Calculated properties

Within LDA (VWN), Rh in R-3m is found to have a calculated Eg of 0.00 eV. In experiments on Rh (phase not stated), the band gap is 0 eV (a metal, no gap). Ge2 Mo1 Si2 Ta1 in C2/m, no. 12 was studied in SOGGA, where its calculated Eg equals 0.00 eV. TiSTe in P3m1 was studied in rVV10, where its calculated Eg equals 0.00 eV. WSCl4 in P-1 (at 2 GPa) was studied in HSE06+D3(BJ), where its calculated Eg equals 2.59 eV. N4 Nb1 Ti2 Zr1 in Pmm2, no. 25 was studied in DFT-PBEsol, where its calculated Eg equals 0.00 eV. Within DFT-r2SCAN, As3 Ga6 P1 Sb2 in P3m1, no. 156 is found to have a calculated Eg of 0.00 eV. Within PBEsol0, Ge1 Sb2 Sc2 Te7 in P3̄m1, no. 164 is found to have a calculated Eg of 1.05 eV. Within r2SCAN+SOC, Bi2 Pd1 Pt2 in R3̄m, no. 166 (biaxially strained by -1% in the (0001) plane) is found to have a calculated Eg of 0.00 eV. Within DFT-HSE06, YAlO3 in Imma (-1% uniaxial strain along [100]) is found to have a calculated Eg of 6.01 eV. F in R3̄m, no. 166 was studied in HSE06+D3 (remark: doubtful: two programs disagree under rVV10), where its calculated Eg equals 6.07 eV. Ga1 Ni6 Ta1 in P4/mmm, no. 123 was studied in DFT-HSE06, where its calculated Eg equals 0.00 eV. Within DFT-HSE06, Cd2 Mg1 S3 in P6₃mc, no. 186 is found to have a calculated Eg of 2.71 eV.